Calculated properties

In3Bi3Te2Se4 in P1 | LDA (remark: doubtful: it includes the strain energy of another functional's geometry) | energy of mixing from InBiTe2 and InBiSe2 in the R3m structure: 12.91 meV/atom
In3Bi3TeSe5 in Cm | HSE06 (remark: doubtful: the k-mesh, or the interpolation on it, may be too coarse) | energy of mixing from InBiTe2 and InBiSe2 in the R3m structure: 7.039 meV/atom